Calculated properties

| Compound | Space group | Case | Functional | Remark | Isotropic ¹¹B hyperfine coupling constant [MHz] | A$_{dip}$(¹¹B) (A∥ = A$_{iso}$ + 2A_dip) [MHz] |
|---|---|---|---|---|---|---|
| h-BN | P63/mmc | B on N's site next to N on B's site, at the measured lattice, charge -1, spin 1/2, about C1 symmetry, nucleus: B with 3 N at 1.44 to 1.48 Å, 4.03 Å from the atom with the most spin | DFT-HSE06 | this charge is never the stable one; in a test radical the isotropic part was over 25% off the all-electron value | 4.74 | 3.52 |